C1 S1 Si1 Zn1 (R3m) by DFT (PBEsol) -> elastic Debye temperature 622.4 K
Cd4 S1 Se3 (P-43m) by r2SCAN meta-GGA -> elastic Debye temperature 190.7 K
GaAlSb2 (Pmc21) by SevenNet-l3i5 (machine-learned potential) -> elastic Debye temperature 206.7 K
As2 Cd1 Li2 Zn1 (P-4m2) by PET-OMAD-S (machine-learned potential) -> elastic Debye temperature 326.4 K
Ba1 O6 Sb1 Sr1 V1 (F-43m) by PET-OMat-S (machine-learned potential) -> elastic Debye temperature 415.2 K
Ba2 O1 Pb1 Sr1 (P4/mmm) by MACE-MPA-0 (machine-learned potential) -> elastic Debye temperature 205.9 K
C1 Hf1 N1 Zr1 (P3m1) by DFT (PBE) -> elastic Debye temperature 544.7 K
AlPb3 (Pm-3m) by LAK -> elastic Debye temperature 94.18 K
Ag6 Br1 Cl1 Cr2 O8 (P4mm) by PET-MAD-S 1.6 (machine-learned potential) -> elastic Debye temperature 173.6 K
Fe1 Ru1 (P4/mmm) by DFT (PBEsol) -> elastic Debye temperature 592.5 K
YScAl2O6 (R3) by DFT-LDA -> elastic Debye temperature 694.1 K
Cu2BrCl (P-4m2) by GFN1-xTB (tight binding) -> elastic Debye temperature 197.9 K
Ge2 Si1 Sn1 (P-4m2) by GFN1-xTB (tight binding) -> elastic Debye temperature 269.7 K
Al2InGaO6 (R3) by SevenNet-l3i5 (machine-learned potential) -> elastic Debye temperature 648.7 K
Au3 Li1 Rb2 (P-3m1) by PET-MAD-S 1.6 (machine-learned potential) -> elastic Debye temperature 126.3 K
Mg4Sn3SiN8 (R3m) by PET-OMAD-S (machine-learned potential) -> elastic Debye temperature 515.9 K